DFT results

Calculations on CaNb2N2 [R-3m, #166] with r²SCAN yield a modulus of rigidity of 132 GPa and an elastic modulus of 326 GPa.
With r2SCAN+rVV10, we obtain for CsCd4As3 [P4/mmm] a modulus of rigidity of 18 GPa and an elastic modulus of 47 GPa.
With r2SCAN+rVV10, we obtain for NaTiVO5 [Pmn2_1, #31] a modulus of rigidity of 36 GPa and an elastic modulus of 91 GPa.
With r²SCAN, we obtain for ZrBeB [P-6m2, #187] a modulus of rigidity of 161.2 GPa and an elastic modulus of 371 GPa.
With r²SCAN, we obtain for ScRu3C [Pm-3m, #221] a modulus of rigidity of 151 GPa and an elastic modulus of 379 GPa.
With r2SCAN+rVV10, we obtain for RbHgScF6 [Pmmm] a modulus of rigidity of 14 GPa and an elastic modulus of 37 GPa.
With r2SCAN+rVV10, we obtain for VReO6 [P1, #1] a modulus of rigidity of 48.1 GPa.
Calculations on BaGe2P2 [P4_2mc, #105] with r²SCAN yield a modulus of rigidity of 35 GPa and an elastic modulus of 86 GPa.
With r²SCAN, we obtain for cadmium titanium oxide [Pna2_1, #33] a modulus of rigidity of 81 GPa and an elastic modulus of 209 GPa. Measurements on CdTiO3 (perovskite, Pnma) find a shear modulus of 98 GPa (isotropic aggregate value).
With GGA-PBE, we obtain for MgAg2In [Fm-3m, #225] a modulus of rigidity of 21 GPa and an elastic modulus of 57 GPa.
Calculations on cubic platinum dibismuthide with r²SCAN yield a modulus of rigidity of 35 GPa and an elastic modulus of 92 GPa.
With r²SCAN, we obtain for Ta4W5Sn [R-3m, #166] a modulus of rigidity of 101 GPa and an elastic modulus of 266 GPa.
With r²SCAN, we obtain for lithium metatitanate [C2/m, #12] a modulus of rigidity of 79.9 GPa and an elastic modulus of 196 GPa.
With r²SCAN, we obtain for Co3Ni2Be5 [P4/mmm] (no spin) a modulus of rigidity of 138 GPa and an elastic modulus of 338 GPa.
With r²SCAN, we obtain for Mn2Ni3RuGa2 [R3m, #160] a modulus of rigidity of 79 GPa and an elastic modulus of 205 GPa.
Calculations on sodium tantalum chloride [R-3, #148] with GGA-PBE yield a modulus of rigidity of 4.4 GPa and an elastic modulus of 11 GPa.
Calculations on Ba5Ga4Se10 [Fmm2] with r2SCAN+rVV10 yield a modulus of rigidity of 23 GPa and an elastic modulus of 58 GPa.
Calculations on LaPdZn4Si2 [P4/mmm, #123] with r²SCAN yield a modulus of rigidity of 40 GPa and an elastic modulus of 106 GPa.
Calculations on CrVO5 [Pmn21] with r2SCAN+rVV10 yield a modulus of rigidity of 37.6 GPa and an elastic modulus of 94.8 GPa.
With r²SCAN, we obtain for palladium(II) fluoride [Immm, #71] a modulus of rigidity of 20.1 GPa and an elastic modulus of 55 GPa.
Calculations on magnesium metaborate [C2/c, #15] with r²SCAN yield a modulus of rigidity of 102 GPa and an elastic modulus of 253 GPa.
Calculations on ReMn [Pm-3m, #221] with r²SCAN yield a modulus of rigidity of 87 GPa and an elastic modulus of 231 GPa.
With r²SCAN, we obtain for GdNi3 [R-3m] a modulus of rigidity of 58.4 GPa and an elastic modulus of 154 GPa.
Calculations on TaCoGe [Pnma, #62] with r²SCAN yield a modulus of rigidity of 115.9 GPa and an elastic modulus of 298 GPa.
Calculations on LaPd2Al3 [P6/mmm, #191] with r²SCAN yield a modulus of rigidity of 57 GPa and an elastic modulus of 146 GPa.
With r²SCAN, we obtain for GdRhBi [Pnma, #62] a modulus of rigidity of 29 GPa and an elastic modulus of 81 GPa.
Calculations on Th2O2NH [P-4m2, #115] with r²SCAN yield a modulus of rigidity of 83 GPa and an elastic modulus of 213 GPa.
Calculations on Sc6MgZnN2 [Fm-3m] with r²SCAN yield a modulus of rigidity of 78.7 GPa and an elastic modulus of 189 GPa.
With r2SCAN+rVV10, we obtain for Hg2SnSe4 [Pmn2_1, #31] a modulus of rigidity of 13.6 GPa and an elastic modulus of 35.5 GPa.
With GGA-PBE, we obtain for EuBi2O4Cl [P4/mmm, #123] a modulus of rigidity of 28 GPa and an elastic modulus of 73 GPa.
Calculations on Pd2Al2Si [P-3m1, #164] with r²SCAN yield a modulus of rigidity of 64 GPa and an elastic modulus of 167 GPa.
With r²SCAN, we obtain for lithium orthothiostannate [I-42m, #121] a modulus of rigidity of 15.3 GPa and an elastic modulus of 39 GPa.